Formula & Space group & System & Method & Remark & Result \\
\hline
Y$_2$Hf$_2$O$_5$Se$_2$ & I4/mmm & P = 4 GPa & r²SCAN+rVV10 & - & m$_e$* 0.50 m_0 \\
NaBiSeTe & R3m & - & PET-MAD-S 1.6 (machine-learned potential) & - & enthalpy of formation -0.8 eV/atom \\
ordered Ge$_{0.5}$Sn$_{0.5}$O & P4mm & - & rev-vdW-DF2 & doubtful & hole effective mass m$_h$* harmonically averaged over directions 1.181 m_0 \\
ordered ZrBr$_{2.5}$Cl$_{1.5}$ & P1 & (010) biaxial strain, ε = +2.4% & GLLB-SC & doubtful & m$_e$* 4.07 m_0 \\